compound, space group, system, functional, remark, result
CFO adsorbed on Ru(0001), -, -, rev-vdW-DF2, "some starts fell apart, so it may be short-lived", net Bader charge of the adsorbate -0.51 e; Δφ on adsorption at 1.02 nm² per adsorbate 0.24 eV; maximum harmonic vibrational wavenumber of the adsorbate 1402 cm-1
1T-HfS₂, #164, substitutional As impurity at the Hf site (As_Hf), HSE06, a further charge may be stable; this method missed its lab check, highest stable charge state 0.00 e; lowest thermodynamically stable charge state -1 e
amorphous Al2O3 with 7.2 OH per nm², -, "reaction O-[C3H9Si]* + MoF6 → O-MoF5* + [C3H9Si]F at a full inhibitor layer of (dimethylamino)trimethylsilane (bound by SiMe3(NMe2) + H* → SiC3H9* + C2H7N; 2.7 per nm²), 1.11 nm² cell", r2SCAN+rVV10, one patch of a glass that a learned potential made; the slab has a lower form, reacting Si-F distance at the transition state 2.03 Å; reacting Mo-O distance at the transition state 1.95 Å; reacting Si-O distance at the transition state 1.93 Å; reacting Mo-F distance at the transition state 2.04 Å
α-cristobalite SiO2(101) with 4.9 single silanols per nm², -, "Ir atom (in C8H12Ir; bonded to 4 C, and to 2 O of the surface) of the adsorbed product of the step O-H* + Ir(EtCp)(cod) → O-Ir(cod)* + EtCpH (cod = 1,5-cyclooctadiene), coverage 0.61 per nm²", r2SCAN ΔSCF on r2SCAN+rVV10 geometries, not checked against measurements; the product may have lower forms; less sure for a transition metal in a compound, core-level Ir 4f7/2 binding-energy shift (relative to Ir bonded to 9 C in gaseous Ir(EtCp)(cod)) 0.24 eV; initial-state part of the Ir 4f7/2 shift (relative to Ir bonded to 9 C in gaseous Ir(EtCp)(cod)) 0.48 eV; final-state (screening) part of the Ir 4f7/2 shift (relative to Ir bonded to 9 C in gaseous Ir(EtCp)(cod)) -0.24 eV
"fluorinated beta-Ga₂O₃(010), 11.6 F/nm²", -, "reaction Ga(C2H5)2* + F* → Ga vacancy + GaF(C2H5)2(g) at a top Ga atom (originally bonded to 3 F and 2 O), 1.37 nm² cell", ωB97M-V//r2SCAN+rVV10, "not checked against measurements; a state may be metastable; the surface is metastable, as it has a lower form", etch product desorption energy 3.42 eV
Ni(dmap) adsorbed on Ni(111), -, dmap: 1-dimethylamino-2-propoxide, RPBE//rev-vdW-DF2, the same calculation in rev-vdW-DF2 missed its lab check, "ΔEf (vs. Ni(s), CH₄(g), H₂O(g), NH₃(g), H₂(g)) 6.25 eV"
bare W(110), -, "H2O adsorbed on a full inhibitor layer of hexanethiol (bound by HexSH → C6H13S* + ½ H2; 6.1 per nm²), 1.48 nm² cell", r2SCAN+rVV10, includes a rearrangement of the surface; the reference surface relaxed to a lower form, "shortest adsorbate–surface O–W distance (O of the adsorbate, W of the surface) 2.35 Å; shortest adsorbate–surface H–S distance (H of the adsorbate, S of the surface) 2.35 Å; net Bader charge on the adsorbed molecule -0.04 e"
amorphous In-Ga-Zn-O (In:Ga:Zn = 4:2:3), -, "O atom (bonded to 4 In; 2.40 Å from the defect) at an O vacancy holding one H (charge +1; as H on metal; the missing O was bonded to 3 In; nearest metals In at 2.0 Å, In at 2.5 Å, Zn at 2.8 Å, In at 2.9 Å and In at 3.3 Å)", r²SCAN, "not checked against measurements; a learned potential made the glass; without the cell's charged background, about 0.2 eV higher per unit of positive charge; with the core hole its sign may differ", initial-state O 1s binding energy relative to the average for oxygen in the defect-free film -0.28 eV; initial-state O 1s core-level binding energy shift relative to the same atom in the defect-free structure 0.43 eV
substitutional nitrogen impurity (N_O) in low-density (4.75 g cm⁻³) amorphous InGaZnO₄, -, mean over sites, r²SCAN, "a learned potential made the glass; not checked against measurements, and a related check on crystals missed", "energy change on filling the oxygen vacancy from ½N₂ (charge 0 before and -1 after, Fermi level at the conduction band edge, negative if favourable) 0.52 eV"
4H-SiC, -, "substitutional Zn impurity at the Si site (Zn_Si), 4H polytype, hexagonal (h) Si site, neutral, 2 unpaired electrons", r²SCAN, "rough, as its electronic state depends on the k-points", smallest eigenvalue of the on-site force-constant matrix of Zn 8.1 eV/Å²; Zn self-force constant in the principal direction of intermediate stiffness 9.4 eV/Å²; maximum principal value of the onsite force-constant tensor Φii of the zinc atom 12.7 eV/Å²
bare Cu(111) surface, -, "reaction BuPO3H2 → O2P(OH)Bu* + H* (by O-H scission; BuPO3H2 = butylphosphonic acid), 1.48 nm² cell", r2SCAN+rVV10, this method missed its lab check on barriers, barrier height measured from the adsorbed state 0.63 eV; TS energy relative to separated reactants -0.72 eV
gas-phase dissociative ionization e⁻ + WCl5(OiPr) → WCl5 + OiPr⁺ (rearranged) + 2 e⁻, -, -, ωB97M-V//ωB97X-D3(BJ), not checked against measurements, 0 K thermochemical threshold energy 8.30 eV
H interstitial in amorphous In-Ga-Zn-O (In:Ga:Zn = 1:2:1), -, "charge -1, with H bonded to Ga at 1.67 Å, Zn at 1.74 Å, and 2.39 Å from the nearest O", r²SCAN, a learned potential made the glass; this method's wavenumbers just missed their lab check, highest harmonic vibrational frequency of H 1600 cm-1; net atomic charge of H from Bader analysis -0.47 e
amorphous In-Ga-Zn-O (In:Ga:Zn = 1:3:6), -, "O atom (bonded to 1 In and 3 Zn; 3.32 Å from the defect) at an O vacancy (charge +2; the missing O was bonded to 4 Zn; nearest metals Zn at 2.2 Å, Zn at 2.3 Å, Zn at 2.5 Å, Zn at 2.6 Å and Zn at 2.7 Å)", r²SCAN, "not checked against measurements; a learned potential made the glass; without the cell's charged background, about 0.2 eV higher per unit of positive charge; with the core hole its sign may differ", initial-state O 1s binding energy relative to the average for oxygen in the defect-free film 0.23 eV; initial-state O 1s core-level binding energy shift relative to the same atom in the defect-free structure 0.10 eV
interstitial H near the interface of Si3N4 on Si(001), -, "0.2 Å into the Si from interface 2, bonded to 1 N at charge +1, bonded to 1 Si at charge -1", HSE06, one site in one model; its depth differs with its charge, "net spin magnetic moment in charge state +1 0.00 Bohr magnetons; H–N bond length, the shortest bond of the H atom, in charge state +1 1.018 Å; Q(H) from IAO analysis, charge state +1 0.31 e"
gaseous NMe3⁺, -, "doublet, cation of: trimethylamine", ωB97X-D3(BJ), -, Hirshfeld charge on each CH₃ group 0.30 e; stockholder (Hirshfeld) charge on N 0.10 e; Hirshfeld spin population per CH₃ group 0.12; spin population (Hirshfeld) of the nitrogen atom 0.65